crystal; symmetry; system; theory; remark; result
transition state in the aqueous cleavage of the Si-O bond of Si(SiH3)3-OH (a cluster model of silicon) by H3PO4; -; "3 further explicit waters, etchant at 1 mol/L, direct path with no adduct; at this point: Si-O forms, Si-O breaks and H transfer"; ωB97M-V/SMD//B3LYP-D4; -; "Wiberg bond order (WBO) of the silicon–oxygen bond to the leaving group 0.50; intrinsic atomic orbital (IAO) charge on the Si center 0.44 e; IAO charge on the leaving O -0.79 e; Wiberg bond order of the Si–O bond being formed 0.21"
bare silicon (001) surface with a 2×1 reconstruction; -; band of the bend of SiH bonded to three Si (2 modes per cell) at the reacting site after the step SiH2Cl2(g) → SiHCl2* + H* (at the two atoms of one dimer (bare Si and bare Si)), 2.4 nm² cell; DFT (PBEsol); the product may have lower forms; intensity-weighted band centre (harmonic) 580 cm-1
bare W(110); -; "HfCl4 adsorbed on a full inhibitor layer of tris(dimethylamino)(methyl)silane (bound by SiMe(NMe2)3 → SiC5H15N2* + C2H6N*; 1.3 per nm²), less one molecule per cell,, 1.48 nm² cell"; optB88-vdW//r2SCAN+rVV10; not checked against measurements; molecular adsorption energy, E(surface + molecule) − E(surface) − E(molecule) -2.94 eV
In-Ga-Zn oxide (amorphous, 5:1:6 metal atomic ratio); -; "O atom (bonded to 1 In, 1 Ga and 1 Zn; 2.94 Å from the defect) at interstitial H (charge -1; as H on metal; nearest metals Zn at 1.6 Å, In at 2.0 Å, Zn at 3.0 Å, Ga at 3.1 Å and Zn at 3.2 Å)"; LAK on r2SCAN geometries; "such values missed their lab check; a learned potential made the glass; usually not the lowest form at this charge"; C_Q(¹⁷O) 4.46 MHz
Al(acac) adsorbed on Mo(111); -; acac: acetylacetonate; rev-vdW-DF2; -; "Bader charge on the adsorbate (net) -0.66 e; ΔWF on adsorption, 1.2 nm² per adsorbate -0.32 eV; highest harmonic vibrational frequency of the adsorbate 3027 cm-1"
substitutional Mo on Si sites at the MoSi₂(110)/TiN(111) interface (tetragonal MoSi₂, N-terminated TiN); -; substituting on the most compressed Si site, one antisite atom per 0.71 nm², matched at 4:9 surface cells, rotated by 0.1°, TiN strained by 0.9% and 0.6%; DFT (r2SCAN); "not checked against measurements; an idealized interface, with no sites tried inside the TiN; the antisite atom relaxes over 1 Å off that site"; E_seg vs. substitutional solute in bulk MoSi₂ (E_seg < 0: segregation favored) -3.29 eV
AlH(CH₃)I surface species on an Al₃Ti(110) slab with aluminum termination; -; -; rev-vdW-DF2; -; "Al–H bond distance in the adsorbate 1.83 angstrom; Al–I bond distance in the adsorbate 2.88 angstrom"
Lu-doped rocksalt AlN with 50% of the cation sites substituted; -; stress-free, one quasi-random Al24Lu24N48 cell; DFT (r2SCAN); not checked against measurements; lattice constant a 4.475 angstrom
HCOOH + O → HCOO + OH reaction with all species adsorbed on Ru(0001); -; -; rev-vdW-DF2; this method missed its lab check; barrier height from the separately adsorbed reactants 0.46 eV
β-Ga2O3; C2/m; C on O's site, on the O site with 3 Ga neighbours at a mean 1.91 Å, net spin 1 μB at charge +3 and 0 μB at charge +2, in a metastable form at charge +3; r2SCAN + one-dimensional multiphonon theory with HSE06 coupling; "it has rearranged away from the named sites; one charge is never the lowest (negative U); other routes probably dominate; such values missed their lab check badly, and real capture can be far faster"; direct MPE electron capture cross section at 300 K (initial charge +3) 6.6e-16 cm²
4H-SiC; -; silicon–carbon divacancy, 4H polytype, charge 0, spin 1, on the hexagonal site of Si and the quasi-cubic site of C, about Cs symmetry, nucleus: Si with 4 C at 1.83 to 1.91 Å, 1.83 Å from the atom with the most spin, mean of 2 alike, the 2nd highest in isotropic coupling's size of 3 such; hybrid DFT (HSE06); "the ground state is unsure; the isotropic part lacks core polarization"; "²⁹Si principal hyperfine coupling constant (smallest in magnitude) 12.3 MHz; intermediate-magnitude principal value of the ²⁹Si hyperfine tensor 12.4 MHz; ²⁹Si HF tensor principal value A_ii (largest in magnitude) 12.8 MHz"
Ca-Si co-doped wurtzite GaN with 12.5% Ca and 12.5% Si on the cation sites; -; stress-free, one quasi-random Ga36Ca6Si6N48 cell, uniform polarization reversal through the layered hexagonal structure; r2SCAN+rVV10; -; "V_TS per cation 22.70 Å³; c/a (TS) 1.359; computed energy band gap (at the transition state) 1.61 eV"
Co₂YB₂; I4/mmm; -; DFT (PBEsol); not checked against measurements; "total Fermi surface area, summed over both spins 22.4 Å⁻²; average carrier speed at the Fermi level 5.49 ×10⁵ m/s; Fermi-level DOS per atom 0.304 states/(eV atom)"
bare Mo(110) versus 4H-SiC(0001), with one H on each top Si atom; -; "initial uptake of MoO2Cl2 after the inhibitor (dimethylamino)trimethylsilane (100 Pa; a full layer wherever it stays), precursor at 10 Pa"; transition-state theory on r2SCAN+rVV10 (no better than guessing on published processes); "this method missed its lab check on sticking probabilities; first steps on ideal surfaces, not a film's selectivity; this approach missed its lab check on selectivity; uptake on Mo(110) may be too high"; log10 of the uptake rate on Mo(110) over that on H-terminated SiC (250 °C) 13.3
Sn(NMe2)4 adsorbed on TiN(111), with a full layer of O in the places of the next N; -; coverage 1.08 per nm², intact; rev-vdW-DF2; "not checked against measurements; an idealized termination; a bond of the surface opens"; ΔE_ads (negative means binding) -1.54 eV
low-density non-crystalline InGaZnO₄ (mass density 5.53 g/cm³); -; Ga atom (bonded to 4 O at 1.82 to 1.89 Å) (the higher in coupling of 2 such), defect-free, quenched sample 6; r2SCAN with semicore states; "such values missed their lab check; a learned potential made the glass"; quadrupole interaction constant C_Q of the ⁷¹Ga nucleus 15.5 MHz